crystal & space group & system & method & remark & substitution energy [eV] \\
\hline
monoclinic MoAl4 & Cm & Ge_Al (site 1 of 7), 1 in every 24 substituted & OFR2 & doubtful: it includes the strain energy of another functional's geometry & 0.3 \\
orthorhombic La2Cu2O5 & Pbam & Au_Cu, 1 in every 8 substituted & vdW-DF3-opt1 & doubtful: it includes the strain energy of another functional's geometry & 2.1 \\
orthorhombic Al2NP & Pmc21 & As_N, 1 in every 16 substituted & LDA & doubtful: it includes the strain energy of another functional's geometry & 2.8 \\
NaCl-type InAs & - & Co_In, 1 in every 27 substituted & optPBE-vdW & doubtful: it includes the strain energy of another functional's geometry & 0.6 \\
monoclinic Y3Pd8Au & Cm & Ag_Pd (site 4 of 4), 1 in every 24 substituted & r²SCAN & doubtful: the cells may differ in a second way, such as a distortion that only some of them made, so their differences needn't come from the stated change & 0.6 \\
rhombohedral Ba2AuO2Cl & R-3m & Br_Cl, 1 in every 7 substituted & MACE-MPA-0 (machine-learned potential) & - & 0.4 \\
trigonal Cd8S3Se5 & P3m1 & Sb_Se (site 2 of 5), 1 in every 15 substituted & r²SCAN+rVV10 & - & 2.5 \\
L12 TiCo3 & - & Pd_Co, 1 in every 24 substituted & PBEsol & doubtful & -0.3 \\
monoclinic Ca5Ga2N4 & P21/c & Mg_Ca (site 3 of 3), 1 in every 20 substituted & r²SCAN+rVV10 & - & 0.9 \\
orthorhombic BaAu2O2 & Fddd & La_Ba, 1 in every 6 substituted & r²SCAN+SOC & - & 0.3 \\
stannite-type Cu2CdGeTe4 & - & Ti_Cd, 1 in every 5 substituted & PET-OMat-S (machine-learned potential) & - & 0.2 \\
tetragonal MgCo2P2 & I4/mmm & Pd_Co, 1 in every 10 substituted & r²SCAN & - & 0.7 \\
tetragonal La5AlSe8 & I-4 & P_Se (site 1 of 2), 1 in every 16 substituted & r²SCAN & doubtful & 1.1 \\
MgH4O2I2 & C2/m & Te substituting for I, 1 in 6 & BEEF-vdW & doubtful: it includes the strain energy of another functional's geometry & 2.4 \\
tetragonal K2TiNbO6 & P4mm & Bi_Ti, 1 in every 4 substituted & r²SCAN & - & 6.1 \\
triclinic Ti2Sn3SSe9 & P1 & Bi_Se (site 6 of 9), 1 in every 18 substituted & LDA & doubtful: it includes the strain energy of another functional's geometry & 0.4 \\
tetragonal AgHg2GaSe4 & I-42m & In_Hg, 1 in every 8 substituted & LDA & doubtful: it includes the strain energy of another functional's geometry & -0.2 \\
orthorhombic HfTiO4 & Pnc2 & Sc_Ti, 1 in every 4 substituted & LDA & doubtful: it includes the strain energy of another functional's geometry & 1.5 \\
monoclinic HfTiSi2O8 & Pm & Er_Hf, 1 in every 4 substituted & r²SCAN & doubtful: it includes the strain energy of another functional's geometry & 2.8 \\
orthorhombic ScAgTiS4 & Imma & Ga_Ti, 1 in every 4 substituted & AM05 & - & 3.1 \\
rhombohedral PtNi2Si3 & R3m & Bi_Si (site 1 of 3), 1 in every 12 substituted & r²SCAN & - & 1.6 \\
hexagonal CrMo2CN2 & P-6m2 & P_N, 1 in every 8 substituted & optB88-vdW & doubtful: it includes the strain energy of another functional's geometry & 1.5 \\
ilmenite CdSnO3 & - & Lu_Sn, 1 in every 8 substituted & r²SCAN & - & -2.4 \\
C14 YbOs2 & - & Ta_Yb, 1 in every 12 substituted & PBEsol & - & 0.6 \\